Crystal & Space group & Method & Density [g/cm³] & Energy above competing phases [meV/atom] & Cohesive energy [eV/atom] \\
\hline
Zn$_2$GeO$_3$ & P$\bar{1}$, triclinic & DFT-r2SCAN & 5.07 & 51 & 4.08 \\